Computed values

Mg2TaO3 (#12) by r2SCAN → formation energy from the elements -2.23 eV per atom
LiAgScAlSe4 (#40) by r2SCAN → effective mass of electrons 0.34 m_0
Ag4SiCS6 (Pm) by PBEsol → formation energy from the elements -0.06 eV per atom
Ag5Si (Amm2) by PBEsol → formation energy from the elements 0.08 eV per atom
ikunolite (Bi4S3) (R-3m) by rev-vdW-DF2 → formation energy from the elements -0.32 eV per atom
C4H9Cl2F3O3PSSb (#14) by vdW-DF-cx → effective mass of electrons 3.02 m_0
CsAgAu2Se2 (#12), (001) in-plane biaxial strain of +1.6% by r2SCAN → hole eff. mass (directional harmonic avg.) 0.502 m_0, strain energy 0.812 meV atom⁻¹, average of the two in-plane principal stresses (tension taken as positive) 0.249 GPa
ZnMoF6 (#148) by PBEsol → magnetic moment 0.25 Bohr magnetons per atom
TaPtSi (#62), (001) in-plane biaxial strain of +1.5% by HSE06 → calculated energy band gap 0.00 eV
CaLa2Nb2O9 (#139) by PBEsol → formation energy from the elements -3.16 eV per atom
Nb2WSi3C6 (P3m1) by PBEsol → formation energy from the elements 0.06 eV per atom
HfAu2 (#139) by r2SCAN → average DOS within approximately ±0.2 eV of the Fermi level 0.487 states/eV per atom, average band velocity magnitude at EF 3.299 10⁵ m/s
Ga3In4As4Sb3 (#160), (0001) in-plane biaxial strain of -1% by HSE06 → calculated energy band gap 0.46 eV
Hf4Se5S3 (#6), Pm-ordered, unlike-pair fraction 33% by r2SCAN+D3(BJ) → ΔE relative to the Pm ordered structure (54% unlike pairs) -1.135 meV atom⁻¹
KGaSiS4 (#5) by HSE06 → ΔE relative to the I-4 ordered structure (100% unlike pairs) 29.02 meV atom⁻¹
Y2FeNiGe4 (#38) by HSE06 → frequency of the lowest Γ-point optical mode (negative values denote imaginary frequencies) 42.14 cm-1
La2PtAu (#26) by PBEsol → volume per atom 25.3 Å3/atom
Fe3AlGe2 (#191), NM calculation by PBEsol → calculated energy band gap 0.00 eV
MgAu2F12 (#115) by N12-SX → calculated energy band gap 3.77 eV
NaLiV2S4 (#164) by PBEsol → calculated smallest direct gap 0.893 eV
PbBi2O6 (#162) by r2SCAN → formation energy from the elements -1.02 eV per atom
cyclododecasulfur (S), under 3 GPa by rev-vdW-DF2 → calculated smallest direct gap 1.740 eV
Cd2CrAl3O8 (#166), in the unit cell of Zn2CrAl3O8 by HSE06 → magnetic moment 0.21 Bohr magnetons per atom
BiScOS2 (P4/nmm) by r2SCAN → formation energy from the elements -1.58 eV per atom
LaBiGeN2O2 (P3m1), on the lattice of LaLuGeN2O2 by PBEsol → calculated smallest direct gap 1.548 eV
Mg2Hf2Sc (#139) by r2SCAN → volume per atom 22.2 Å3/atom
PbGeAs2 (#122), under 3 GPa by PBEsol → calculated energy band gap 0.00 eV
RuCo2NiAl4 (P4/mmm) by HSE03 → average DOS within approximately ±0.2 eV of the Fermi level 0.235 states/eV per atom, spin polarization near the Fermi level 8.38 %, largest single-site spin moment (m_max) 1.255 μB
Cu2MnTiS4 (#42) by r2SCAN → magnetic moment 0.00 Bohr magnetons per atom
MnRuFeAl (#216) by PBEsol+DMFT (remark: not the ground state) → largest screened d-shell local moment in the paramagnetic phase 2.589 μB, largest instantaneous d-shell magnetic moment 2.980 μB
Ag2SnSSe2 (#36), applied [010]–[100] shear of +1.12% by r2SCAN → strain energy 0.118 meV atom⁻¹, shear stress component 0.127 GPa
CH3N3O2Se (#2), (010) in-plane biaxial strain of +1.6% by r2SCAN → calculated smallest direct gap 4.151 eV